Ti3Fe2Ga3 (P-62m) by AM05 (remark: doubtful: it includes the strain energy of another functional's geometry) => formation energy -0.46 eV per atom
CrNiP (P-62m) by TPSS (remark: doubtful: it includes the strain energy of another functional's geometry) => formation energy -0.50 eV per atom